Simulation summary

compound & case & functional & remark & Bader charge of Kr [e] & largest displacement of an atom of the glass [Å] & strain energy of the glass [eV] \\
\hline
amorphous phase of Nb$_2$O$_5$ & one Kr atom, at one cell's lowest site, centred 2.88 Å from the nearest atom of the undisturbed glass, closest contact Kr to O 2.97 Å, at rest & r²SCAN+rVV10 & a learned potential made the glass & 0.02 & 0.12 & 0.05 \\